| Crystal | System | Theory | Remark | Result |
|---|---|---|---|---|
| Ca on Ga's site with added H near the interface of Al2O3 on GaN(0001) | interface 1 (Al₂O₃ on Ga-polar GaN(0001)), 3.3 Å into the GaN | r2SCAN meta-GGA | one site in one model; one charge is only metastable; involves a charge at which the stack's own anions bond to each other; the same calculation in HSE06 missed its lab check | +2/+1 CTL relative to the GaN VBM -0.25 eV |
| Ga dangling bond with three N back-bonds plus an added Cl atom near the interface between SiO₂ and GaN(11̄00) | GaN side of interface 1, d = 0.6 Å | HSE06 hybrid DFT | one site in one model; a metastable level; a lower structure may be missing; this method missed its lab check | +1/0 CTL relative to the GaN VBM 0.21 eV |
| V_N+H defect near the interface of a pseudomorphic Al₀.₂₅Ga₀.₇₅N film on GaN(0001) | 1.0 Å into the Al0.25Ga0.75N from interface 1, the Ga face, (0001), of GaN against Al0.25Ga0.75N | TASK | one site in one model; a metastable level in HSE06; the passivant doesn't stay bonded at the defect; its depth differs with its charge; the same calculation in HSE06 missed its lab check | +4/+3 CTL relative to the GaN VBM 0.20 eV |
| single nitrogen vacancy near the interface of fully strained Al₀.₅Ga₀.₅N on (0001)-oriented GaN | N-polar (0001̄) GaN/Al₀.₅Ga₀.₅N interface 2, 1.5 Å into the Al₀.₅Ga₀.₅N, site with 2 Al and 2 Ga bonds | HISS | one site in one model; a metastable level in HSE06; the same calculation in HSE06 missed its lab check | +3/+2 CTL relative to the GaN VBM 0.87 eV; +2/+1 CTL relative to the GaN VBM 0.82 eV |
| near-interface O vacancy in HfO₂/GaN(0001) | 3.3 Å deep in a-HfO₂ on Ga-face GaN (0001), interface 1, 4 Hf neighbours | r2SCAN meta-GGA | one site in one model; one charge is only metastable; the defect moves or rebonds away from this site; not converged with the cell's size; a lower structure may be missing; the same calculation in HSE06 missed its lab check | +2/-2 CTL relative to the GaN VBM 3.43 eV |
| near-interface O vacancy in Al₂SiO₅/GaN(0001) | depth 1.1 Å in a-Al₂SiO₅ from interface 2 with the N face (0001̄) of GaN | HISS | one site in one model; a lower structure may be missing; the same calculation in HSE06 missed its lab check | +2/0 CTL relative to the GaN VBM 2.85 eV |
| N dangling bond (backed by two Si) with added F near the interface of Si₃N₄ on the polar faces of GaN | depth 2.7 Å in a-Si₃N₄ from interface 1 with the Ga face (0001) of GaN | HISS | one site in one model; a lower structure may be missing; the passivant doesn't stay bonded at the defect; the defect moves or rebonds away from this site; the same calculation in HSE06 missed its lab check | 0/-1 CTL relative to the GaN VBM 1.43 eV; -1/-2 CTL relative to the GaN VBM 2.35 eV |